| compound | case | method | remark | result |
|---|---|---|---|---|
| hydrogenated amorphous silicon, with 10% H (modelled as H12Si108) | reaction Si-Si + NH3 → Si-NH2 + H-Si of one molecule with one Si-Si bond, at one 2.45 Å bond picked for a low product, with the attacked Si bonded to 1 H and 3 Si, and the leaving Si to 4 Si at angles of 109°, 119° and 122° to the bond | transition-state theory on r²SCAN+rVV10 | not checked against measurements; a learned potential made the glass; other bonds change too; some cells of the glass have a lower form; the highest of 2 saddles; the energy may include a settling of the glass; no tunnelling or back reaction | lg r at 400 °C (reaction frequency r per bond in s⁻¹, gas uptake equilibrated at 1 bar) -1.2; lg r at 900 °C (reaction frequency r per bond in s⁻¹, gas uptake equilibrated at 1 bar) 3.8 |
| borophosphosilicate glass (Si₂₈B₆P₄O₇₅, B:P:Si = 3:2:14) | reaction P=O + H2O → P(OH)-OH of one molecule with one P=O bond, at one 1.45 Å bond picked as typical, with the attacked P bonded to O at 1.45, O at 1.57, O at 1.57 and O at 1.58 Å, and the double bond's O to P at 1.45 Å, the 1st of 2 such | transition-state theory on r²SCAN+rVV10 | not checked against measurements; the glass is a bond-switching model; other bonds change too; may be several orders of magnitude too high; no tunnelling or back reaction | lg r at 25 °C (reaction frequency r per bond in s⁻¹, gas uptake equilibrated at 1 bar) -10.4 |
| glassy Al₂O₃ | reaction Al-O + H2O → Al-OH + H-O of one molecule with one Al-O bond, at one 1.95 Å bond picked as typical, with the attacked Al bonded to 5 O, and the leaving O to 3 Al at angles of 98° and 121° to the bond | transition-state theory on r²SCAN+rVV10 | not checked against measurements; a learned potential made the glass; other bonds change too; the search is unsure in glasses with a metal; rough, as the saddle's unstable mode wasn't resolved; includes a lasting rearrangement of the glass; no tunnelling or back reaction | lg r at 400 °C (reaction frequency r per bond in s⁻¹, gas uptake equilibrated at 1 bar) -12.1; lg r at 900 °C (reaction frequency r per bond in s⁻¹, gas uptake equilibrated at 1 bar) -5.3 |
| amorphous Y2Si2O7 | reaction Si-O + H2O → Si-OH + H-O of one molecule with one Si-O bond, at one 1.64 Å bond picked as typical, with the attacked Si bonded to 4 O, and the leaving O to 1 Si and 2 Y at angles of 97° and 124° to the bond | transition-state theory on r²SCAN+rVV10 | not checked against measurements; a learned potential made the glass; other bonds change too; may be several orders of magnitude too high; the search is unsure in glasses with a metal; the highest of 2 saddles; a higher saddle may lie on the way; no tunnelling or back reaction | lg r at 25 °C (reaction frequency r per bond in s⁻¹, gas uptake equilibrated at 1 bar) -21.5 |
| amorphous hydrogenated silicon carbonitride (a-SiCN:H) containing 39 at.% hydrogen (Si₃₆N₂₂C₂₈H₅₄ model) | reaction Si-H + NH3 → Si-NH2 + H2 of one molecule with one Si-H bond, at one 1.49 Å bond picked as typical, with the attacked Si bonded to 2 H and 2 C, and the leaving H to 1 Si | transition-state theory on r²SCAN+rVV10 | not checked against measurements; the glass is a bond-switching model; may be several orders of magnitude too high; includes a lasting rearrangement of the glass; no tunnelling or back reaction | lg r at 25 °C (reaction frequency r per bond in s⁻¹, gas uptake equilibrated at 1 bar) -24.3 |
| Si₄₄N₆₂H₂₆ model of a-SiN:H with 20% hydrogen content | reaction Si-N + H2S → Si-SH + H-N of one molecule with one Si-N bond, at one 1.79 Å bond picked for a low transition state, with the attacked Si bonded to 1 H and 3 N, and the leaving N to 1 H and 2 Si at angles of 119° and 126° to the bond | transition-state theory on r²SCAN+rVV10 | not checked against measurements; the glass is a bond-switching model; includes a lasting rearrangement of the glass; no tunnelling or back reaction | lg r at 400 °C (reaction frequency r per bond in s⁻¹, gas uptake equilibrated at 1 bar) 1.2; lg r at 900 °C (reaction frequency r per bond in s⁻¹, gas uptake equilibrated at 1 bar) 2.9 |
| phosphosilicate glass (P/Si molar ratio 0.125, simulated as Si₃₂P₄O₇₄) | reaction P=O + NH3 → P(NH2)-OH of one molecule with one P=O bond, at one 1.46 Å bond picked as typical, with the attacked P bonded to O at 1.46, O at 1.55, O at 1.57 and O at 1.57 Å, and the double bond's O to 1 P | transition-state theory on r²SCAN+rVV10 | not checked against measurements; the glass is a bond-switching model; other bonds change too; may be several orders of magnitude too high; no tunnelling or back reaction | lg r at 25 °C (reaction frequency r per bond in s⁻¹, gas uptake equilibrated at 1 bar) -19.2 |